First-principles data

Calculations on trigonal CaPbCr2O8 [P-3m1, trigonal] with r²SCAN yield an electrons per atom (filled shells, O 2p) of 4.7 and a band centre from the valence band top (filled shells, O 2p) of -2.14 eV. Calculations on orthorhombic Ba3SnBr2 [Immm, orthorhombic] with r2SCAN+rVV10 yield a plasma frequency of 0.76 eV, a rms Fermi velocity of 2.64 ×10⁵ m/s, a resistivity times mean free path of 237 ×10⁻¹⁶ Ω m², a lowest plasma frequency of 0.58 eV, a highest plasma frequency of 0.95 eV and a resistivity times mean free path along best axis of 159 ×10⁻¹⁶ Ω m². With r²SCAN, we obtain for trigonal CaMgGa2Al2 [P-3m1, trigonal] an elastic constant (C11) of 103 GPa, an elastic constant (C12) of 35.9 GPa, an elastic constant (C13) of 33.4 GPa, an elastic constant (C33) of 72.3 GPa, an elastic constant (C44) of 35.3 GPa and an elastic constant (C14) of -7.2 GPa. With r2SCAN+rVV10, we obtain for GeIrS3 [P21/m] a wavelength (dip in reflectance) of 440 nm and a reflectance (dip in reflectance) of 35 %. Calculations on orthorhombic Sc2Ni3 [Immm, orthorhombic] with r²SCAN yield a volume of 14.9 Å³/atom. With r2SCAN+U+rVV10, we obtain for triclinic W2NCl8 [P-1, triclinic] an electron mass (at 6° from c) of 2.1 m_e and an electron mass (at 15° from the normal to the bc plane) of 24 m_e. Calculations on trigonal TlAgSeCl6 [P312, trigonal] with r2SCAN + spin-orbit coupling yield a valence spin splitting of 7 meV, a conduction spin splitting of 13 meV and a conduction spin splitting coefficient α of 0.14 eV Å. Calculations on triclinic Ni7Pt2Cu [P-1, triclinic] with r²SCAN yield a nearest neighbours (Ni–Ni) of 2.49 Å, a nearest neighbours (Ni–Pt) of 2.51 Å and a nearest neighbours (Ni–Cu) of 2.53 Å. With r²SCAN, we obtain for Ra3PbO4 [C2/m] a mean Bader charge (Ra) of 1.55 e, a mean Bader charge (Pb) of 1.05 e and a mean Bader charge (O) of -1.42 e. Calculations on rhombohedral Ce4ZrO10 [R-3m, rhombohedral] with HSE yield a computed least direct gap of 3.38 eV and a computed band gap with spin-orbit coupling of 3.25 eV. Calculations on monoclinic W7Mo5 [C2/m, monoclinic] with r²SCAN yield an elastic constant (C11) of 488 GPa, an elastic constant (C12) of 187 GPa, an elastic constant (C13) of 225 GPa, an elastic constant (C22) of 528 GPa, an elastic constant (C23) of 187 GPa and an elastic constant (C33) of 489 GPa. With r2SCAN+rVV10, we obtain for C14H11N5 [P-1] an elastic constant (C45) of -2.1 GPa, an elastic constant (C46) of -3.4 GPa and an elastic constant (C56) of 3.2 GPa. Calculations on hexagonal La2Co12As7 [P-6, hexagonal] with r²SCAN yield a band centre from the Fermi level (filled shells, As 4s) of -12.20 eV, an electrons per atom (filled shells, As 4p) of 3.8 and a band centre from the Fermi level (filled shells, As 4p) of -4.69 eV. With r²SCAN, we obtain for LaPdCd [P-62m] an elastic constant (C11) of 102 GPa, an elastic constant (C12) of 59.0 GPa, an elastic constant (C13) of 64.8 GPa, an elastic constant (C33) of 102 GPa and an elastic constant (C44) of 31.9 GPa. With r²SCAN, we obtain for UB2C [R-3m] a volume of 11.3 Å³/atom. With r²SCAN, we obtain for tetragonal Sc4MgRu3 [P4/mmm, tetragonal] a unscreened plasma energy of free electrons of 5.15 eV, a least unscreened plasma energy over polarisations of 4.88 eV, a lowest plasmon of 11.37 eV, a sunlight absorbed by an opaque piece of 43 %, a daylight through a 10 nm film of 30 % and a width of hyperbolic range of 0.00 eV. Calculations on trigonal TiTa3V8 [P3m1, trigonal] with r²SCAN (remark: metallic, and in good metals electrons carry most of the heat) yield a bulk over shear modulus of 5.55, a longitudinal sound speed of 5.11 km/s, a transverse sound speed of 1.95 km/s, a mean sound speed of 2.21 km/s, a Debye temperature of 268 K and a minimum lattice thermal conductivity of 0.83 W/(m K). Calculations on cubic Mo3PtCuN [P213, cubic] with r²SCAN yield a mean Bader basin volume (Mo) of 12.9 Å³, a mean Bader basin volume (Pt) of 18.6 Å³, a mean Bader basin volume (Cu) of 11.2 Å³ and a mean Bader basin volume (N) of 8.6 Å³. With r2SCAN+rVV10, we obtain for hexagonal Ho6MnTe2 [P-62m, hexagonal] a field gradient Vzz (Mn) of 2.40 ×10²¹ V/m², a field gradient's asymmetry (Mn) of 0.00, a quadrupole coupling size (Mn) of 19.1 MHz, a highest NQR line (Mn) of 5.74 MHz, a field gradient Vzz (Te) of -4.40 ×10²¹ V/m² and a field gradient's asymmetry (Te) of 0.00. Calculations on tetragonal LaCu2GaP [I4mm, tetragonal] with r²SCAN yield a field gradient Vzz (P) of 3.52 ×10²¹ V/m² and a field gradient's asymmetry (P) of 0.00. With r²SCAN, we obtain for trigonal Ba3Sc2AmO9 [P-3m1, trigonal] a mean Bader charge (Ba) of 1.58 e, a mean Bader charge (Sc) of 2.07 e, a mean Bader charge (Am) of 2.48 e and a mean Bader charge (O) of -1.26 e. Calculations on orthorhombic Zr4Ga3Ge [Pmm2, orthorhombic] with r²SCAN yield a reflectance (450 nm) of 43 %, a reflectance (550 nm) of 46 %, a reflectance (633 nm) of 47 % and a reflectance (650 nm) of 48 %. With r2SCAN+rVV10, we obtain for tetragonal Ag2CuAsSe4 [I-4, tetragonal] a field gradient Vzz (Cu) of -1.31 ×10²¹ V/m², a field gradient's asymmetry (Cu) of 0.00, a quadrupole coupling size (Cu) of 6.95 MHz, a highest NQR line (Cu) of 3.47 MHz, a field gradient Vzz (As) of 0.53 ×10²¹ V/m² and a field gradient's asymmetry (As) of 0.00. Calculations on monoclinic LaGa3 [C2/m, monoclinic] with r²SCAN yield a computed band gap of 0.00 eV.